DFT results

TaNO (No. 12) (-0.5% uniaxial strain along [010]) was studied in SevenNet-0 (machine-learned potential), where its strain energy equals 0.253 meV/atom and its uniaxial tensile stress (negative in compression) equals -1.164 GPa.
Within DFT (PBE), AuBe5-type ZrNi₅ (No. 216) (-2.4% biaxial strain in the (111) plane, other dimensions held) is found to have an average nearest-neighbor distance ⟨dNN⟩ of 2.442 Å, a distance from nickel to the closest atom in its first coordination shell of 2.297 Å and a largest Ni–ligand distance in the first coordination shell of 2.898 Å.
TaNbTiN₃ (No. 187) (+1% uniaxial strain along [11-20]) was studied in DFT (PBE), where its lattice constant a equals 2.970 Å, its c-axis length equals 16.30 Å, its volumetric mass density equals 9.643 g cm⁻³, its average nearest-neighbor distance ⟨dNN⟩ equals 2.175 Å, its distance from tantalum to the closest atom in its first coordination shell equals 2.175 Å and its largest Ta–ligand distance in the first coordination shell equals 2.220 Å.
PbGe (F-43m) was studied in AM05, where its density of states within about 0.2 eV of the Fermi energy equals 0.174 states/eV per atom and its mean Fermi velocity ⟨vF⟩ equals 8.029 10⁵ m/s.
Within r²SCAN+rVV10, graphite (C) (P63/mmc) (+2% biaxial strain in the (0001) plane) is found to have an out-of-plane strain ε⊥ for the (0001) orientation of 0.437 %.
Within HSE06@PBE, Sb₂Se₂Te (No. 166) is found to have a calculated band gap Eg of 0.44 eV.
Within DFT (PBE), tungsten triselenide (No. 221) is found to have a cell volume per atom of 30.3 A^3/atom.
Within DFT-LDA, Ir₄C (No. 221) is found to have an electronic DOS g(EF) of 1.219 states/eV per atom.
Hg₂SSe (No. 156) was studied in PET-OMat-S (machine-learned potential), where its bulk elastic modulus equals 45 GPa.
Within DFT (PBE), an ultrathin sheet of TiSSe (remark: doubtful) is found to have an E_vac − EF of 5.44 eV.
2H-indium(III) arsenide (-0.5% biaxial strain in the (0001) plane) was studied in DFT (PBEsol), where its lattice constant a equals 4.267 Å, its c-axis length equals 7.068 Å, its volumetric mass density equals 5.655 g cm⁻³, its average nearest-neighbor distance ⟨dNN⟩ equals 2.622 Å, its distance from indium to the closest atom in its first coordination shell equals 2.622 Å and its largest In–ligand distance in the first coordination shell equals 2.636 Å. Experiment gives unstrained InAs (F-43m) a density of 5.655 g/cm³ (single crystal, 293 K). Experiment gives unstrained InAs (wurtzite, P63mc) a = 4.274 Å.
tungsten(VI) oxide (No. 221) was studied in DFT (r2SCAN) (remark: doubtful: it includes the strain energy of another functional's geometry), where its enthalpy of formation equals -2.22 eV atom⁻¹. Experimentally, it has a formation enthalpy of -843 kJ/mol (ReO3 type).
Within PW91, O3-sodium titanium disulfide is found to have a total magnetic moment per atom of 0.16 μ_B/atom.
Within rSCAN, FeCoPt₂ (No. 65) (remark: doubtful: it includes the strain energy of another functional's geometry) is found to have an enthalpy of formation of -0.26 eV atom⁻¹.
mercuric telluride (No. 216) (+2.4% uniaxial strain along [001]) was studied in Stillinger-Weber (force field), where its strain energy equals 1.804 meV/atom and its uniaxial tensile stress (negative in compression) equals 0.726 GPa.
8H-zinc sulphide was studied in DFT-LDA, where its calculated band gap Eg equals 1.92 eV. As measured, it has a band gap of 3.83 eV (8H).
hexagonal-diamond Ge (P63/mmc) (+2% uniaxial strain along [11-20]) was studied in RPBE, where its strain energy equals 3.043 meV/atom and its uniaxial tensile stress (negative in compression) equals 2.011 GPa.
Sn₃Si₅ (No. 8) was studied in rev-vdW-DF2, where its calculated band gap Eg equals 0.00 eV.
Within HSE06@PBE, an ultrathin sheet of indium monoselenide (+1.6% uniaxial strain in its plane, at right angles to a shortest lattice vector, other dimensions held) is found to have an E_vac − E_CBM of 4.46 eV.
Within DFT (PBEsol), MoSTe (R3m) is found to have a calculated direct band gap of 1.524 eV.
3C-silicon carbide (at 7.5 GPa) was studied in DFT (PBE), where its calculated band gap Eg equals 1.34 eV. Measurements on SiC (β (cubic, 3C), F-43m) at ambient pressure find a band gap of 2.3 eV.
TaWRh₆ (No. 123) was studied in DFT (r2SCAN), where its density of states within about 0.2 eV of the Fermi energy equals 0.572 states/eV per atom.
Within DFT-LDA, scandium tantalate (No. 13) (at 10 GPa) is found to have a calculated direct band gap of 4.191 eV.
Within MACE-MPA-0 (machine-learned potential), Zn₄GeSiO₈ (No. 82) (remark: without LO-TO splitting) is found to have a highest Γ-point phonon frequency of 836 cm-1.